DFT results

Compound	Symmetry	System	Method	Remark	Computed band gap [eV]
triclinic C8H6N2O2Te4	P-1	+2% biaxial strain parallel to (010), zero out-of-plane strain	r2SCAN+D3(BJ)	doubtful: the gap is so narrow that the bands may be crossed or inverted	0.1